Calculated properties

When a surface O atom (bonded to 2 Al, and to B of the adsorbate; 0.1 Å below the adsorbate-free surface's top heavy atom; one of 2 alike) beside the adsorbed product of the step O-H* + O-BCl2* → (O)2BCl* + HCl (earlier: BCl3 binds at O-H and loses Cl as HCl) on hydroxylated α-Al2O3(0001) surface with 15.3 bridging OH groups per nm² (θ = 0.73 nm⁻²) is calculated with HSE06 ΔSCF on r2SCAN+rVV10 geometries (remark: its lab check passed, but had no case like this; the product may have lower forms), the O 1s core-level binding energy (CLBE, from the surface's pre-adsorption vacuum level, aligned to one measured peak) is 534.76 eV and the EB(O 1s) − EB(substrate O 1s) is 0.61 eV.
When an O atom (bonded to C and Ge) of intact adsorbed Ge(OMe)4 on pristine Cu(111) (θ = 1.14 nm⁻²) is calculated with PBEsol ΔSCF on r2SCAN+rVV10 geometries (remark: its lab check passed, but had no case like this; at best metastable, as a reacted form is lower; the hole is probably overscreened in this small cell), the O 1s binding energy (referenced to the Fermi level, calibrated to one measured line) is 531.16 eV.
When a surface O atom (bonded to 3 Ru, and to Hf of the adsorbate; 0.1 Å above the adsorbate-free surface's top heavy atom) beside intact adsorbed Hf(MeCp)2Me(OMe) on Ru(0001), with a quarter layer of O in hcp hollows (2×2) (coverage 0.57 per nm²) is calculated with RPBE ΔSCF on r2SCAN+rVV10 geometries (remark: its lab check passed, but had no case like this; at best metastable, as a reacted form is lower), the O 1s binding energy (referenced to the Fermi level, calibrated to one measured line) is 530.58 eV.
When an O atom (in a molecule with no bond to the surface; bonded to H and Si; accepting 2 H bonds from O, donating an H bond to O) of intact adsorbed SiMe3(OH) on (101) face of alpha-cristobalite SiO2 carrying 4.9 hydroxyls per square nanometre as single silanols (θ = 0.61 nm⁻²) is calculated with HSE06 ΔSCF on r2SCAN+rVV10 geometries (remark: its lab check passed, but had no case like this), the O 1s core-level binding energy (CLBE, from the surface's pre-adsorption vacuum level, aligned to one measured peak) is 538.02 eV and the EB(O 1s) − EB(substrate O 1s) is 0.07 eV.
When a surface O atom (bonded to H and 2 Hf; donating an H bond to O; 0.2 Å above the adsorbate-free surface's top heavy atom) beside reacted EtOH (split into C2H5O (on Hf) and H (on O)) on pristine am-HfO2 surface (θ = 0.84 nm⁻²) is calculated with PBEsol ΔSCF on r2SCAN+rVV10 geometries (remark: its lab check passed, but had no case like this; one small patch, and a learned potential made the glass; other products may be lower), the O 1s core-level binding energy (CLBE, from the surface's pre-adsorption vacuum level, aligned to one measured peak) is 536.99 eV and the EB(O 1s) − EB(substrate O 1s) is 1.22 eV.
When a surface O atom (bonded to H and 2 La, and to Hf of the adsorbate; donating an H bond to O; 0.1 Å above the adsorbate-free surface's top heavy atom) beside the adsorbed product of the step O-H* + Hf(NEtMe)4 → O-Hf(NEtMe)3* + HNEtMe on hydroxylated hexagonal La2O3(0001) surface at a coverage of 10.0 OH nm⁻² (θ = 0.83 nm⁻²) is calculated with HSE06 ΔSCF on r2SCAN+rVV10 geometries (remark: its lab check passed, but had no case like this; one of several forms of this termination; the surface is metastable, as it has a lower form; the product may have lower forms; a little less sure, as it converged slowly), the O 1s core-level binding energy (CLBE, from the surface's pre-adsorption vacuum level, aligned to one measured peak) is 534.69 eV.
When an O atom (in C4CrO4; bonded to C; one of 3 alike) of reacted Cr(CO)6 (split into C4CrO4 (on Ir), CO2 (with O from the slab, with no bond to the surface) and CO (on Ir)) on Ir(111) surface with a 1/4 ML (2×2) oxygen overlayer in fcc hollow sites (θ = 0.98 nm⁻²) is calculated with RPBE ΔSCF on r2SCAN+rVV10 geometries (remark: its lab check passed, but had no case like this; other products may be lower), the O 1s binding energy (referenced to the Fermi level, calibrated to one measured line) is 531.99 eV.
When a surface O atom (bonded to Ga, and to Si of the adsorbate; level with the adsorbate-free surface's top heavy atom) beside the adsorbed product of the step O-H* + Si2Cl6 → O-Si(SiCl3)Cl2* + HCl (SiCl3 = trichlorosilyl) on GaAs(110) with one OH on each surface Ga atom and one H on each surface As atom (θ = 0.74 nm⁻²) is calculated with PBEsol ΔSCF on r2SCAN+rVV10 geometries (remark: its lab check passed, but had no case like this; the surface is metastable, as it has a lower form; the product may have lower forms), the O 1s core-level binding energy (CLBE, from the surface's pre-adsorption vacuum level, aligned to one measured peak) is 535.92 eV.
When a surface O atom (bonded to 2 Zr, and to Ga of the adsorbate; level with the adsorbate-free surface's top heavy atom) beside intact adsorbed GaEt3 on clean m-ZrO2(-111) (θ = 0.75 nm⁻²) is calculated with HSE06 ΔSCF on r2SCAN+rVV10 geometries (remark: its lab check passed, but had no case like this), the O 1s core-level binding energy (CLBE, from the surface's pre-adsorption vacuum level, aligned to one measured peak) is 534.65 eV and the EB(O 1s) − EB(substrate O 1s) is -0.53 eV.
When an O atom (bonded to C, and to Ga of the surface) of intact adsorbed HCOOH on clean In0.5Ga0.5As(110) (θ = 0.69 nm⁻²) is calculated with HSE06 ΔSCF on r2SCAN+rVV10 geometries (remark: its lab check passed, but had no case like this; the alloy is an ordered stand-in; less sure, as electrons probably drifted into a level that the hole pulls down), the O 1s core-level binding energy (CLBE, from the surface's pre-adsorption vacuum level, aligned to one measured peak) is 537.86 eV.
We ran PBEsol ΔSCF on r2SCAN+rVV10 geometries on an O atom (in C5H2F6O2; bonded to C, and to Si of the surface; accepting an H bond from O) of reacted hexafluoroacetylacetone (enol) (inserted into a surface Ge-Si bond) on Si0.5Ge0.5(100) surface with OH bound to the Si atom and H to the Ge atom of each dimer, on alternating sides of the row (θ = 0.82 nm⁻²) (remark: its lab check passed, but had no case like this; one random arrangement of the alloy; other products may be lower) and found that its O 1s core-level binding energy (CLBE, from the surface's pre-adsorption vacuum level, aligned to one measured peak) is 536.71 eV.
When an O atom (in C4H10AlO; bonded to C and Al, and to Pt of the surface) of the adsorbed product of the step AlMe2(OiPr) → AlMe(OiPr)* + Me* on bare Pt(111) (coverage 0.94 per nm²) is calculated with r2SCAN ΔSCF on r2SCAN+rVV10 geometries (remark: its lab check passed, but had no case like this; the program warned about the relaxation's electronic state; the product may have lower forms), the O 1s binding energy (referenced to the Fermi level, calibrated to one measured line) is 530.51 eV.